CHfN2Zr2 in P-3m1, (10-10) surface, t_film = 8.4 Å | PET-MAD-S 1.6 (machine-learned potential) | specific surface energy: 2.89 J/m2
GeO4Sn in P2_1/c, (001) surface, t_film = 7.6 Å | HSE06@PBE | EA: 6.03 eV